Simulation summary

TiIrCuGa (F-43m, no. 216) | MS0 | enthalpy of formation: -0.6 eV per atom
Ta2NbWO6 (R3, no. 146) | HSE06 hybrid DFT | enthalpy of formation: -1.9 eV per atom
K3AgO2 (Ibam, no. 72) | SevenNet-l3i5 (machine-learned potential) | enthalpy of formation: -0.9 eV per atom
CdIn2SnAs4 (I-42m, no. 121) | PET-OMAD-S (machine-learned potential) | enthalpy of formation: -0.1 eV per atom
Hg2BC2 (I4/mmm, no. 139) | optB86b-vdW | enthalpy of formation: 1.2 eV per atom
BiInO2S (P4mm, no. 99) | r²SCAN+D3(BJ) | enthalpy of formation: -1.3 eV per atom
Ta6As5P (P-62m, no. 189) | MACE-MPA-0 (machine-learned potential) | enthalpy of formation: -0.6 eV per atom
WSiO4 (I4_1md, no. 109) | DFT (PBEsol) | enthalpy of formation: -2.2 eV per atom
Ru2RhAl3 (P4/mmm) | RPA@r²SCAN (remark: doubtful: it includes the strain energy of another functional's geometry) | enthalpy of formation: -0.8 eV per atom
Sr2ZnAs2 (P3m1, no. 156) | DFT-LDA (remark: doubtful: it includes the strain energy of another functional's geometry) | enthalpy of formation: -0.8 eV per atom
Cu2IrZn (P4/mmm, no. 123) | AM05 (remark: doubtful: it includes the strain energy of another functional's geometry) | enthalpy of formation: -0.1 eV per atom
TiRu2RhAl2 (P4mm, no. 99) | r2SCAN meta-GGA | enthalpy of formation: -0.9 eV per atom
AlInW2O8 (P-3m1) | r2SCAN meta-GGA | enthalpy of formation: -2.3 eV per atom
ScAuZnAl (F-43m) | r2SCAN meta-GGA | enthalpy of formation: -0.6 eV per atom
KCuI2 (I-42d, no. 122) | HSE06 hybrid DFT | enthalpy of formation: -1.0 eV per atom
InBAl3Sb5 (Imm2, no. 44) | DFT (PBEsol) | enthalpy of formation: 0.1 eV per atom